Relaxed structures from a DFT study of an ordered monolayer of the amine C4H11N (R-NH2 → RNH2*, R = butyl) on bare rutile TiO2(110)

They can include metastable forms, forms that only their symmetry keeps from distorting, and reference structures, such as a clean host or a free molecule. Many lattices were held, and may come from another functional. Learned potentials proposed many of the starting structures, and made any amorphous part.

A slab (8 C, 26 H, 2 N, 26 O and 12 Ti atoms), relaxed in rev-vdW-DF2 with the first 18 atoms held:
74
Lattice="4.7614 3.4867 0 -3.8299 5.23 0 0 0 36" pbc="T T F"
H -3.136 5.734 1
H -0.756 7.477 1
H -0.01 4.998 1.433
H 2.371 6.741 1.433
O -1.346 6.812 1.391
O 1.035 8.555 1.391
O -1.915 2.615 2.001
O 0.466 4.358 2.001
Ti 0 0 3.27
Ti 2.381 1.743 3.27
O 0.441 1.895 3.27
Ti -0.725 3.487 3.27
O 2.821 3.639 3.27
O -1.89 5.078 3.27
Ti 1.656 5.23 3.27
O 0.491 6.821 3.27
O -1.915 2.615 4.538
O 0.466 4.358 4.538
O -3.797 5.205 5.324
O -1.419 6.946 5.312
O 0.056 2.437 6.543
O 2.432 4.176 6.538
Ti -2.586 6.087 6.515
Ti -0.24 7.807 6.508
O -1.464 4.499 6.602
O 0.925 6.248 6.598
Ti -1.879 2.583 6.668
Ti 0.497 4.332 6.687
O -0.008 0.018 7.856
O -1.435 6.968 7.894
O -1.855 2.536 8.56
O 0.525 4.299 8.565
Ti -3.803 5.201 9.643
Ti -1.424 6.938 9.831
O -1.898 5.037 9.888
O 0.543 6.832 9.933
O 0.49 1.819 10.048
Ti -0.697 3.446 10.02
Ti 1.697 5.201 9.989
O 2.889 3.578 10.058
O -1.897 2.605 11.138
O 0.47 4.37 11.133
N -1.238 6.62 12.05
H -0.433 5.973 12.057
H -2.79 5.196 12.243
H 2.862 2.275 12.53
H 2.873 4.81 12.844
C -2.335 6.014 12.834
H 1.5 3.977 12.912
H 0.721 1.556 12.986
N 2.388 4.108 13.418
H -1.213 4.567 13.979
C -1.863 5.443 14.173
H 1.111 7.776 14.568
C 2.104 4.676 14.745
H 1.372 5.511 14.699
H -1.237 6.198 14.684
C -3.027 5.046 15.079
H 3.039 5.109 15.144
H 0.149 0.695 15.219
H 0.695 3.132 15.278
C 1.589 3.62 15.717
H 2.354 2.829 15.822
H -1.918 3.655 16.345
C -2.579 4.531 16.445
H 0.462 4.966 16.978
H -2.023 5.308 16.995
C 1.235 4.185 17.092
H 1.323 7.717 17.067
H 2.122 4.693 17.516
H -0.135 2.585 17.665
C 0.748 3.112 18.064
H 1.53 2.355 18.241
H 0.469 3.54 19.039

A slab (8 C, 26 H, 2 N, 26 O and 12 Ti atoms), relaxed in rev-vdW-DF2 with the first 18 atoms held:
74
Lattice="-6.2106 3.4867 0 -4.7614 -3.4867 0 0 0 36" pbc="T T F"
H -10.278 0.504 1
H -7.898 2.247 1
H -7.152 -0.232 1.433
H -4.771 1.511 1.433
O -8.488 1.582 1.391
O -6.107 3.325 1.391
O -6.676 -0.872 2.001
O -4.296 0.872 2.001
Ti -2.381 -1.743 3.27
O -4.321 -1.591 3.27
O -9.032 -0.152 3.27
Ti -5.486 0 3.27
Ti 0 0 3.27
O -1.94 0.152 3.27
O -6.651 1.591 3.27
Ti -3.105 1.743 3.27
O -6.676 -0.872 4.538
O -4.296 0.872 4.538
O -10.959 0.003 5.311
O -8.581 1.748 5.323
Ti -9.779 0.861 6.505
Ti -7.363 2.627 6.512
O -4.718 -1.035 6.591
O -8.614 -0.711 6.558
O -2.341 0.706 6.586
O -6.234 1.03 6.558
Ti -6.672 -0.871 6.687
Ti -4.287 0.87 6.682
O -8.558 1.721 7.853
O -6.195 3.471 7.89
O -6.702 -0.843 8.57
O -4.312 0.913 8.569
Ti -2.388 -1.735 9.64
Ti -6.203 3.482 9.821
O -4.296 -1.581 9.865
O -9.04 -0.098 10.025
Ti -5.491 0.007 9.999
O -1.953 0.115 9.968
O -6.694 1.619 10.033
Ti -3.116 1.744 10.03
O -4.303 0.866 11.144
O -6.645 -0.906 11.152
H -3.502 -1.547 12.038
N -4.814 -3.179 12.056
H -5.674 -2.615 12.142
H -6.409 2.89 12.557
C -3.7 -2.429 12.674
H -9.015 0.415 12.653
H -6.658 0.362 12.848
H -5.281 1.05 13.356
N -6.295 1.052 13.519
H -3.413 0.164 13.802
C -3.971 -1.905 14.086
H -2.051 -0.909 14.095
H -5.035 -1.617 14.16
C -3.086 -0.696 14.417
H -3.813 -2.706 14.83
C -6.602 0.672 14.905
H -7.699 0.59 15.006
H -6.198 -0.325 15.185
H -4.996 1.872 15.695
H -6.566 2.681 15.678
C -3.1 -0.334 15.901
C -6.076 1.714 15.885
H -2.511 0.576 16.106
H -4.124 -0.159 16.261
H -2.68 -1.151 16.509
C -6.28 1.344 17.354
H -7.354 1.166 17.544
H -5.774 0.386 17.573
H -4.681 2.595 18.147
H -6.273 3.388 18.115
C -5.761 2.428 18.298
H -5.914 2.16 19.354

A slab (8 C, 26 H, 2 N, 26 O and 12 Ti atoms), relaxed in rev-vdW-DF2 with the first 18 atoms held:
74
Lattice="4.7614 3.4867 0 -3.8299 5.23 0 0 0 36" pbc="T T F"
H -3.136 5.734 1
H -0.756 7.477 1
H -0.01 4.998 1.433
H 2.371 6.741 1.433
O -1.346 6.812 1.391
O 1.035 8.555 1.391
O -1.915 2.615 2.001
O 0.466 4.358 2.001
Ti 0 0 3.27
Ti 2.381 1.743 3.27
O 0.441 1.895 3.27
Ti -0.725 3.487 3.27
O 2.821 3.639 3.27
O -1.89 5.078 3.27
Ti 1.656 5.23 3.27
O 0.491 6.821 3.27
O -1.915 2.615 4.538
O 0.466 4.358 4.538
O -3.794 5.205 5.311
O -1.416 6.945 5.323
O 0.054 2.432 6.548
O 2.437 4.178 6.538
Ti -2.617 6.064 6.506
Ti -0.204 7.834 6.512
O -1.455 4.503 6.606
O 0.919 6.241 6.6
Ti -1.889 2.584 6.696
Ti 0.497 4.321 6.671
O 2.383 1.766 7.854
O -3.82 5.222 7.889
O 0.535 4.282 8.568
O 2.895 6.025 8.571
Ti -1.419 6.937 9.641
Ti -3.798 5.199 9.821
O -1.842 5.064 9.858
O 0.475 6.777 9.946
O 0.51 1.828 10.035
Ti -0.697 3.44 10.024
Ti 1.666 5.168 10.006
O 2.867 3.554 10.059
O 0.472 4.333 11.149
O 2.839 6.097 11.148
N -3.518 4.997 12.04
H -1.576 5.817 12.07
H 1.517 7.49 12.089
H 4.179 3.386 12.563
C -2.474 5.796 12.715
H 0.985 1.601 12.816
H 2.764 5.055 12.845
H 1.814 3.985 13.642
N 2.763 4.374 13.62
H -1.857 4.136 13.924
H 0.057 5.651 13.953
C -2.051 5.215 14.061
C -0.797 5.888 14.617
H -0.92 6.983 14.57
H -0.675 2.013 14.783
H -2.883 5.299 14.785
C 3.085 5.039 14.891
H 2.388 5.869 15.133
H 3.828 3.259 15.862
H 2.111 3.579 16.147
C 3.103 4.067 16.065
H -0.332 4.37 16.12
C -0.491 5.46 16.052
H 0.412 5.955 16.445
H -1.328 5.713 16.726
H -0.315 1.724 17.313
C 3.448 4.738 17.394
H 2.735 5.56 17.589
H 0.338 8.175 18.406
C 3.437 3.755 18.564
H 2.444 3.287 18.675
H 3.683 4.25 19.515

A slab (8 C, 28 H, 2 N, 39 O and 18 Ti atoms), relaxed in rev-vdW-DF2 with the first 27 atoms held:
95
Lattice="-8.5913 1.7433 0 1.4492 -6.9734 0 0 0 36" pbc="T T F"
H -6.449 -4.726 1
H -4.068 -2.983 1
H -1.687 -1.239 1
H -3.322 -5.462 1.433
H -0.941 -3.719 1.433
O -4.658 -3.648 1.391
O -2.277 -1.905 1.391
H -7.152 -0.232 1.433
O -8.488 1.582 1.391
O -0.466 -4.358 2.001
O -6.676 -0.872 2.001
O -4.296 0.872 2.001
O -5.202 -5.382 3.27
Ti -1.656 -5.23 3.27
O -2.821 -3.639 3.27
Ti -4.761 -3.487 3.27
Ti 0.725 -3.487 3.27
O -6.701 -3.335 3.27
O -0.441 -1.895 3.27
Ti -2.381 -1.743 3.27
O -4.321 -1.591 3.27
Ti -5.486 0 3.27
Ti 0 0 3.27
O -1.94 0.152 3.27
O -0.466 -4.358 4.538
O -6.676 -0.872 4.538
O -4.296 0.872 4.538
O -7.136 -5.223 5.304
O -4.732 -3.464 5.324
O -2.396 -1.753 5.328
Ti -5.917 -4.333 6.465
O -0.026 -2.451 6.538
Ti -1.203 -0.888 6.469
O -6.235 1.034 6.54
O -0.888 -6.261 6.584
O -2.407 -4.195 6.562
O -7.102 -2.778 6.587
Ti -3.559 -2.609 6.613
O -4.723 -1.032 6.604
Ti -2.845 -6.094 6.665
Ti -0.462 -4.353 6.671
Ti -6.676 -0.861 6.682
O -8.557 1.71 7.826
O -4.752 -3.516 7.901
O -2.346 -1.748 7.911
O -2.875 -6.05 8.553
O -0.496 -4.29 8.555
O -6.709 -0.825 8.563
Ti 1.431 -6.968 9.601
Ti -4.797 -3.51 9.803
Ti -2.405 -1.726 9.816
O -6.721 -3.363 9.906
O -4.32 -1.592 9.906
O -1.899 0.191 9.875
O -5.253 -5.359 10.025
Ti -1.649 -5.188 9.973
Ti -7.871 -1.71 10.023
Ti -5.476 0.024 9.991
O -2.849 -3.578 10.065
O -0.458 -1.828 10.059
O -2.816 -6.106 11.115
O -0.443 -4.375 11.124
O -6.622 -0.915 11.143
H -5.274 -2.277 12.024
H -2.666 -0.205 11.97
N -4.984 -3.268 12.071
N -2.52 -1.216 12.1
H -4.026 -3.335 12.427
H -0.46 -1.435 12.431
H -6.898 -4 12.517
H -3.39 -1.517 12.549
H -6.895 0.946 12.537
H -1.734 -3.588 12.846
C -5.908 -3.961 13.005
C -1.389 -1.484 13.019
H -3.289 -5.116 13.343
C -5.44 -5.354 13.409
H 0.592 -3.269 13.64
C -1.517 -2.862 13.649
H -5.282 -0.567 13.673
H -1.338 -0.707 13.805
H -6.032 -3.337 13.912
C -4.062 -5.423 14.066
H -0.592 -5.441 14.086
H -7.636 1.225 14.12
C -0.244 -3.318 14.361
H -2.369 -2.867 14.359
C -5.19 0.126 14.526
H -4.012 -4.727 14.926
C -0.372 -4.739 14.908
H -4.169 0.048 14.932
H 0.002 -2.62 15.184
H -5.893 -0.214 15.305
H 0.555 -5.071 15.403
H -1.191 -4.816 15.642

A slab (8 C, 28 H, 2 N, 39 O and 18 Ti atoms), relaxed in rev-vdW-DF2 with the first 27 atoms held:
95
Lattice="7.142 5.2301 0 -3.8299 5.23 0 0 0 36" pbc="T T F"
H -3.136 5.734 1
H -0.756 7.477 1
H 1.625 9.221 1
H -0.01 4.998 1.433
H 2.371 6.741 1.433
O -1.346 6.812 1.391
H 4.751 8.485 1.433
O 1.035 8.555 1.391
O 3.415 10.299 1.391
O -1.915 2.615 2.001
O 0.466 4.358 2.001
O 2.846 6.102 2.001
Ti 0 0 3.27
Ti 2.381 1.743 3.27
O 0.441 1.895 3.27
Ti -0.725 3.487 3.27
Ti 4.761 3.487 3.27
O 2.821 3.639 3.27
O -1.89 5.078 3.27
Ti 1.656 5.23 3.27
O 5.202 5.382 3.27
O 0.491 6.821 3.27
Ti 4.037 6.973 3.27
O 2.871 8.565 3.27
O -1.915 2.615 4.538
O 0.466 4.358 4.538
O 2.846 6.102 4.538
O 2.388 1.75 5.305
O 4.791 3.509 5.326
O 7.128 5.222 5.329
O -1.475 4.522 6.542
Ti -2.655 6.086 6.469
O 0.909 6.268 6.547
Ti -0.223 7.866 6.465
O 0.042 2.455 6.588
O 2.419 4.195 6.584
O 4.804 5.944 6.6
O 3.286 8.008 6.565
Ti 2.134 9.588 6.614
Ti -1.911 2.62 6.67
Ti 0.465 4.367 6.679
Ti 2.85 6.102 6.678
O -1.42 6.942 7.828
O -3.79 5.219 7.913
O 0.936 8.7 7.9
O -1.938 2.671 8.557
O 0.438 4.414 8.56
O 2.826 6.143 8.561
Ti 2.365 1.746 9.602
Ti 4.715 3.484 9.804
Ti 3.307 10.447 9.817
O 0.486 1.919 9.914
O 2.79 3.611 9.891
O 5.222 5.39 9.902
Ti -0.718 3.511 10.004
Ti 1.647 5.257 10.018
O 0.45 6.86 10.019
Ti 4.047 6.994 9.978
O -1.897 5.142 10.051
O 2.836 8.607 10.062
O -1.876 2.583 11.116
O 0.484 4.357 11.141
O 2.886 6.082 11.132
H 4.387 4.814 11.975
N -0.009 0.365 12.149
H 0.287 1.347 12.066
N 4.489 3.792 12.051
H -0.544 6.47 12.343
H 2.441 3.609 12.435
H 6.18 5.666 12.523
H 1.566 8.806 12.477
H -1.975 4.774 12.622
H 3.432 8.151 12.705
C 3.387 3.334 12.929
C -2.949 4.9 13.116
H 1.697 6.613 13.297
C -0.416 7.082 13.254
C 3.695 8.771 13.578
H -1.451 2.776 13.732
H 0.458 4.477 13.732
H 3.425 3.902 13.879
H 4.079 6.048 13.89
H -1.294 6.899 13.896
H -2.796 5.538 14.006
C 0.836 6.601 13.988
H 2.795 8.886 14.214
C 4.789 8.043 14.368
C 0.664 5.189 14.548
C 4.391 6.627 14.775
H 1.066 7.303 14.814
H 1.568 4.85 15.078
H -2.083 3.401 15.264
H -0.176 5.147 15.262
H 5.226 6.096 15.263
H 3.541 6.627 15.476

A slab (8 C, 28 H, 2 N, 39 O and 18 Ti atoms), relaxed in rev-vdW-DF2 with the first 27 atoms held:
95
Lattice="-8.5913 1.7433 0 1.4492 -6.9734 0 0 0 36" pbc="T T F"
H -6.449 -4.726 1
H -4.068 -2.983 1
H -1.687 -1.239 1
H -3.322 -5.462 1.433
H -0.941 -3.719 1.433
O -4.658 -3.648 1.391
O -2.277 -1.905 1.391
H -7.152 -0.232 1.433
O -8.488 1.582 1.391
O -0.466 -4.358 2.001
O -6.676 -0.872 2.001
O -4.296 0.872 2.001
O -5.202 -5.382 3.27
Ti -1.656 -5.23 3.27
O -2.821 -3.639 3.27
Ti -4.761 -3.487 3.27
Ti 0.725 -3.487 3.27
O -6.701 -3.335 3.27
O -0.441 -1.895 3.27
Ti -2.381 -1.743 3.27
O -4.321 -1.591 3.27
Ti -5.486 0 3.27
Ti 0 0 3.27
O -1.94 0.152 3.27
O -0.466 -4.358 4.538
O -6.676 -0.872 4.538
O -4.296 0.872 4.538
O -4.748 -3.533 5.325
O -2.341 -1.777 5.304
O -8.533 1.729 5.327
O -0.875 -6.285 6.522
O -7.084 -2.798 6.548
Ti -3.561 -2.662 6.465
O -4.708 -1.057 6.525
Ti -1.132 -0.875 6.466
Ti -5.913 -4.383 6.614
O -2.39 -4.216 6.601
O -0.011 -2.474 6.6
O -6.218 1.011 6.616
Ti -0.435 -4.386 6.67
Ti -6.643 -0.904 6.666
Ti -4.261 0.837 6.679
O -2.389 -1.715 7.822
O -4.739 -3.476 7.902
O -0.007 -0.003 7.911
O -0.394 -4.459 8.552
O -6.608 -0.952 8.558
O -4.227 0.789 8.558
Ti -2.336 -1.768 9.595
Ti -4.687 -3.502 9.815
Ti -8.539 1.72 9.81
O -5.178 -5.41 9.905
O -2.757 -3.634 9.878
O -0.451 -1.954 9.868
Ti -1.608 -5.282 10.005
Ti -7.839 -1.788 9.982
O -4.24 -1.648 10.044
Ti -5.459 -0.052 9.993
O -6.633 -3.412 10.073
O -1.893 0.058 10.065
O -2.858 -6.079 11.132
O -0.456 -4.364 11.12
O -6.682 -0.873 11.118
H -3.968 -4.75 11.984
H -0.171 -1.507 11.985
N -4.407 -3.812 12.051
N 0.058 -0.515 12.119
H -5.352 -3.91 12.433
H -2.616 -2.828 12.53
H -7.582 1.195 12.505
H -3.998 -0.87 12.566
H -1.854 0.211 12.569
H -7.276 -3.158 12.727
C -3.615 -2.971 12.982
H -5.395 -1.754 13.125
C -0.889 0.092 13.088
C -4.308 -1.641 13.287
C 1.034 -5.526 13.592
H -0.934 -4.693 13.709
H -3.448 -3.533 13.923
H -1.045 -0.592 13.944
H -7.884 -1.055 13.955
H -2.867 -6.004 14.201
H -6.662 -3.911 14.237
C -0.056 -4.788 14.371
C -4.074 -1.131 14.71
C 0.393 -3.4 14.825
H -5.809 0.187 14.769
H -2.99 -1.068 14.919
C -4.718 0.24 14.923
H -0.371 -5.389 15.244
H -0.417 -2.863 15.344
H -4.482 -1.858 15.438
H -7.341 -1.717 15.516
H -4.538 0.628 15.938

A slab (4 C, 15 H, 1 N, 26 O and 12 Ti atoms), relaxed in rev-vdW-DF2 with the first 18 atoms held:
58
Lattice="-6.2106 3.4867 0 -4.7614 -3.4867 0 0 0 36" pbc="T T F"
H -10.278 0.504 1
H -7.898 2.247 1
H -7.152 -0.232 1.433
H -4.771 1.511 1.433
O -8.488 1.582 1.391
O -6.107 3.325 1.391
O -6.676 -0.872 2.001
O -4.296 0.872 2.001
Ti -2.381 -1.743 3.27
O -4.321 -1.591 3.27
O -9.032 -0.152 3.27
Ti -5.486 0 3.27
Ti 0 0 3.27
O -1.94 0.152 3.27
O -6.651 1.591 3.27
Ti -3.105 1.743 3.27
O -6.676 -0.872 4.538
O -4.296 0.872 4.538
O -10.96 -0.001 5.314
O -8.578 1.746 5.324
Ti -9.781 0.862 6.504
Ti -7.37 2.626 6.51
O -4.717 -1.037 6.585
O -8.613 -0.711 6.566
O -2.337 0.705 6.589
O -6.234 1.033 6.568
Ti -6.671 -0.87 6.692
Ti -4.287 0.87 6.692
O -10.953 -0.007 7.897
O -8.57 1.721 7.855
O -6.681 -0.844 8.573
O -4.305 0.898 8.57
Ti -8.592 1.74 9.642
Ti -0.019 -0.007 9.809
O -1.948 0.12 9.935
Ti -7.874 -1.727 10.034
O -4.272 -1.59 9.967
O -9.034 -0.1 10.031
Ti -5.477 -0.001 10.022
O -6.689 1.618 10.026
O -4.295 0.881 11.141
O -6.635 -0.912 11.156
N -4.843 -3.273 12.07
H -5.464 -2.46 12.207
H -2.426 -1.181 12.184
H -10.104 0.536 12.281
H -6.178 1.67 12.593
C -6.638 2.585 12.992
C -1.931 -1.082 13.171
H -4.667 -0.381 13.321
H -2.579 0.983 13.361
H -8.295 1.446 13.702
C -2.625 0.045 13.943
H -6.19 2.775 13.988
C -4.088 -0.275 14.252
H -4.177 -1.209 14.833
H -4.557 0.529 14.841
H -2.07 0.221 14.884

A slab (4 C, 15 H, 1 N, 26 O and 12 Ti atoms), relaxed in rev-vdW-DF2 with the first 18 atoms held:
58
Lattice="4.7614 3.4867 0 -3.8299 5.23 0 0 0 36" pbc="T T F"
H -3.136 5.734 1
H -0.756 7.477 1
H -0.01 4.998 1.433
H 2.371 6.741 1.433
O -1.346 6.812 1.391
O 1.035 8.555 1.391
O -1.915 2.615 2.001
O 0.466 4.358 2.001
Ti 0 0 3.27
Ti 2.381 1.743 3.27
O 0.441 1.895 3.27
Ti -0.725 3.487 3.27
O 2.821 3.639 3.27
O -1.89 5.078 3.27
Ti 1.656 5.23 3.27
O 0.491 6.821 3.27
O -1.915 2.615 4.538
O 0.466 4.358 4.538
O -3.814 5.229 5.325
O -1.436 6.97 5.315
Ti -2.609 6.111 6.508
Ti -0.259 7.834 6.506
O 0.045 2.446 6.584
O 2.429 4.192 6.58
O -1.467 4.52 6.572
O 0.909 6.259 6.568
Ti -1.906 2.616 6.686
Ti 0.478 4.356 6.697
O -3.807 5.208 7.856
O -1.429 6.969 7.9
O -1.918 2.636 8.566
O 0.474 4.372 8.573
Ti 0.93 8.71 9.642
Ti -1.455 6.953 9.811
O 0.447 1.849 9.956
Ti -0.702 3.491 10.034
O 2.879 3.639 9.955
O -1.908 5.097 10.003
Ti 1.68 5.245 10.024
O 0.494 6.87 10.05
O -1.879 2.6 11.145
O 0.505 4.34 11.149
N 2.306 1.964 12.091
H 2.278 2.991 12.119
H -2.552 4.614 12.326
H -0.598 6.895 12.422
H 0.277 1.686 12.562
C 1.257 1.446 13.009
C -2.433 5.181 13.264
H 1.249 6.109 13.526
H -1.404 4.956 13.605
H 1.311 1.992 13.971
H 4.131 3.218 13.989
C 1.324 8.157 14.298
C 1.404 6.639 14.481
H 2.401 6.343 14.847
H 0.658 6.278 15.207
H -3.266 5.174 15.267

A slab (4 C, 15 H, 1 N, 26 O and 12 Ti atoms), relaxed in rev-vdW-DF2 with the first 18 atoms held:
58
Lattice="-6.2106 3.4867 0 -4.7614 -3.4867 0 0 0 36" pbc="T T F"
H -10.278 0.504 1
H -7.898 2.247 1
H -7.152 -0.232 1.433
H -4.771 1.511 1.433
O -8.488 1.582 1.391
O -6.107 3.325 1.391
O -6.676 -0.872 2.001
O -4.296 0.872 2.001
Ti -2.381 -1.743 3.27
O -4.321 -1.591 3.27
O -9.032 -0.152 3.27
Ti -5.486 0 3.27
Ti 0 0 3.27
O -1.94 0.152 3.27
O -6.651 1.591 3.27
Ti -3.105 1.743 3.27
O -6.676 -0.872 4.538
O -4.296 0.872 4.538
O -8.561 1.719 5.322
O -6.18 3.467 5.313
Ti -9.76 0.841 6.503
Ti -7.351 2.605 6.507
O -4.707 -1.053 6.557
O -8.604 -0.724 6.596
O -2.327 0.69 6.551
O -6.225 1.016 6.595
Ti -6.651 -0.896 6.69
Ti -4.266 0.843 6.691
O -2.371 -1.731 7.851
O -6.199 3.477 7.898
O -6.642 -0.925 8.568
O -4.251 0.825 8.569
Ti -8.55 1.73 9.637
Ti -10.917 0.006 9.807
O -8.994 -0.128 9.95
O -6.669 1.568 9.944
O -4.259 -1.631 9.996
Ti -5.476 -0.02 10.019
Ti -3.074 1.703 10.033
O -1.905 0.077 10.063
O -6.649 -0.902 11.147
O -4.318 0.896 11.142
H -6.063 2.229 12.118
N -6.087 3.256 12.084
H -3.582 -1.142 12.288
H -0.799 0.076 12.416
H -8.816 0.036 12.547
C -9.793 0.29 12.993
C -3.708 -1.698 13.231
H -2.617 0.856 13.465
H -4.737 -1.46 13.567
H -9.849 -0.244 13.962
H -7.892 1.999 13.958
C -2.702 -1.184 14.262
C -2.77 0.336 14.427
H -3.764 0.642 14.793
H -2.02 0.703 15.145
H -2.88 -1.675 15.236
